Computed values

Formula; Space group; System; Theory; Remark; Result
GeSi7C2; R3m; at 4 GPa; MACE-MPA-0 (machine-learned potential); without LO-TO splitting; highest phonon wavenumber at q = 0 (without LO–TO splitting) 660 cm⁻¹
HI2Tl; C2/c; -; rVV10; -; bulk modulus B0 14 GPa